DFT results

* a-InGaZnO₄ at a low density of 4.75 g/cm³, O atom (bonded to 2 Ga and 1 Zn; 2.58 Å from the defect) at an O vacancy (charge +2; the missing O was bonded to 2 In and 1 Ga; nearest metals In at 2.2 Å, Ga at 2.3 Å, Zn at 2.8 Å and In at 3.3 Å): r²SCAN (remark: such values missed their lab check; a learned potential made the glass; includes a lasting rearrangement of the glass) quadrupole coupling C_Q of ¹⁷O 5.37 MHz, field-gradient asymmetry η 0.36